Calculated properties

Crystal  Space group  Method  Remark  Energy of mixing ΔE_mix (reference states: CaInSb and CaInAs, both in space group R3m) [meV per atom]
monoclinic As1 Ca2 In2 Sb1  #6  PBEsol  doubtful: the cell and its end members may not have kept one structure  9.434